{"compound": "Ge2SSe", "system": "sheet", "method": "GGA-PBEsol", "remark": "doubtful: it relaxed to a cell whose proportions differ from the given one's by over 8%", "valence band maximum below the vacuum level [eV]": 4.4}
{"compound": "CrCl₃ (chromium(III) chloride)", "system": "atomically thin sheet", "method": "LDA+U", "valence band maximum below the vacuum level [eV]": 7.6}
{"compound": "Zr4Se4TeS3", "system": "sheet", "method": "GGA-PBE", "remark": "doubtful", "valence band maximum below the vacuum level [eV]": 5.5}
{"compound": "BiSbSeTe₂", "system": "atomically thin sheet", "method": "revTPSS", "remark": "doubtful", "valence band maximum below the vacuum level [eV]": 5.3}
{"compound": "ordered W₀.₅Mo₀.₅Te₂", "system": "atomically thin sheet", "method": "LDA", "valence band maximum below the vacuum level [eV]": 5.1}
{"compound": "Sn₂MgO₃", "system": "atomically thin sheet", "method": "GGA-PBE", "valence band maximum below the vacuum level [eV]": 4.9}
{"compound": "MoSe₂ (molybdenum diselenide)", "system": "atomically thin sheet", "method": "GGA-PBEsol", "valence band maximum below the vacuum level [eV]": 5.4}
{"compound": "GeSb₂Te₄ (GST124)", "system": "atomically thin sheet, biaxially strained in plane by +0.75%", "method": "MS2", "remark": "doubtful", "valence band maximum below the vacuum level [eV]": 4.7}
{"compound": "ZrSSe", "system": "sheet", "method": "HSE", "remark": "doubtful", "valence band maximum below the vacuum level [eV]": 6.1}
{"compound": "CdP₂SnS₆", "system": "atomically thin sheet", "method": "HSE", "valence band maximum below the vacuum level [eV]": 6.0}
{"compound": "SnSb2Te4", "system": "sheet", "method": "rSCAN", "valence band maximum below the vacuum level [eV]": 4.9}
{"compound": "Sb2SeTe2", "system": "sheet, +1% uniaxial strain along a shortest lattice vector, other dimensions held", "method": "PBE+D3(BJ)+SOC", "remark": "doubtful", "valence band maximum below the vacuum level [eV]": 5.4}
{"compound": "BiSbS₃", "system": "atomically thin sheet", "method": "GGA-PBEsol", "remark": "doubtful", "valence band maximum below the vacuum level [eV]": 6.2}
{"compound": "Ga₂ScLi₃S₆", "system": "atomically thin sheet", "method": "GGA-PBE", "valence band maximum below the vacuum level [eV]": 6.9}
{"compound": "PbO", "system": "sheet, +1% biaxial strain in its plane", "method": "TPSS", "valence band maximum below the vacuum level [eV]": 4.5}
{"compound": "Pt₃SeS₅", "system": "atomically thin sheet, biaxially strained in plane by +1.5%", "method": "HSE06@PBE", "remark": "doubtful", "valence band maximum below the vacuum level [eV]": 6.9}